HSE06 run on TiPb₂O₄ in I4/mmm, #139, lattice parameters set to Ca₂TiO₄ values finished: calculated minimum vertical band gap = 2.193 eV
r²SCAN run on NbAlLu₂O₇ in Cm, #8, under biaxial strain of -0.8% in the (001) plane finished: cell parameter a = 6.613 Å, lattice parameter b = 9.096 Å, c-axis lattice parameter = 5.236 Å, theoretical density = 6.241 g/cc, average distance from each atom to its closest neighbor = 1.875 Å, shortest Al–neighbor distance in the first coordination shell = 1.769 Å
HSE06 run on TlSbF8 in Amm2 finished: calculated Eg = 2.85 eV
r²SCAN run on Co₃MnHf₂ in R3̄m, #166, under biaxial strain of -1.5% in the (0001) plane finished: electronic density of states near the Fermi level (within about 0.2 eV) = 0.646 states/eV per atom, spin polarisation near the Fermi level = -26.66 %, largest local spin magnetic moment μ_spin = 2.795 Bohr magnetons
HSE06+D3(BJ) run on C10H24P2O4 in C2/m, +1% uniaxial strain along [001] finished: calculated Eg = 4.86 eV
PBEsol run on GeSiO4 in I41md (remark: without LO-TO splitting) finished: top zone-centre optical mode = 878 cm-1
r²SCAN run on Sb2S3 in P21/m finished: calculated minimum vertical band gap = 1.528 eV [experiment: Sb2S3 (Pnma): smallest direct gap 1.72 eV (single crystal, direct, optical absorption)]
rVV10 run on C₁₀H₂F₄O₂S in P1̄, #2, P = 2 GPa finished: calculated Eg = 2.63 eV